{"formula": "NaNb₂O₆Rb", "sg": "#38", "xc": "r2SCAN", "formation enthalpy [eV/atom]": -2.7}
{"formula": "SmIr3B2", "sg": "P6/mmm", "xc": "r2SCAN", "formation enthalpy [eV/atom]": -0.7}